First-principles data

PBEsol predicts that ordered Mg0.5Cd0.25Hg0.25Te (P3m1, No. 156) ((0001) biaxial strain, ε = -1%) (remark: without LO-TO splitting) has a highest phonon wavenumber at q = 0 (without LO–TO splitting) of 268 cm-1.
PET-OMat-S (machine-learned potential) predicts that Al2BN2P (Imm2, No. 44) (remark: without LO-TO splitting) has a highest phonon wavenumber at q = 0 (without LO–TO splitting) of 766 cm-1.
PET-MAD-S 1.6 (machine-learned potential) predicts that Nb2MoTaTi2C6 (C2, No. 5) (remark: without LO-TO splitting) has a highest phonon wavenumber at q = 0 (without LO–TO splitting) of 679 cm-1.
r²SCAN gives HgNa2Te2 (I4/mmm, No. 139) (remark: without LO-TO splitting) a highest phonon wavenumber at q = 0 (without LO–TO splitting) of 206 cm-1.
SevenNet-0 (machine-learned potential) predicts that AuCuPd2V6 (Amm2, No. 38) (under uniaxial strain of -2% in the [001] direction) (remark: without LO-TO splitting) has a highest phonon wavenumber at q = 0 (without LO–TO splitting) of 323 cm-1.
AM05 gives A15 V3Ge (remark: without LO-TO splitting) a highest phonon wavenumber at q = 0 (without LO–TO splitting) of 279 cm-1.
EAM (force field) predicts that PdPtTa2 (Amm2, No. 38) (remark: without LO-TO splitting) has a highest phonon wavenumber at q = 0 (without LO–TO splitting) of 172 cm-1.
PBEsol predicts that ordered In0.8Ga0.2As0.6Sb0.4 (R3m, No. 160) (+1.5% equibiaxial strain in (11-20), other strain components zero) (remark: without LO-TO splitting) has a highest phonon wavenumber at q = 0 (without LO–TO splitting) of 209 cm-1.